alpha-tin monoxide (P4/nmm), H-H pair (H_i–H_i), charge +2, C1 symmetry, local vibrational mode: the highest of 6, mainly a stretch of O-H by DFT (r2SCAN) (remark: the structure may be metastable in r2SCAN; the neighbours' giving way would lower it by roughly 2%) -> 1D anharmonic fundamental frequency along this mode 3124 1/cm, anharmonic first-overtone frequency 5956 1/cm, anharmonic fundamental frequency with H replaced by D 2329 1/cm, anharmonic isotopic frequency ratio ν_H/νD 1.341, relative anharmonic shift from the harmonic wavenumber -7.7 %